Computed values

SrScP (P4/nmm), (100) surface, 16.6 Å film | HSE06 hybrid DFT | density of states within about 0.2 eV of the Fermi energy 0.531 states/eV per atom
wolframite-type magnesium molybdate (P2/c), (110) slab, film 3.6 angstroms in thickness | r2SCAN+rVV10 | surface energy γ 0.8 J m-2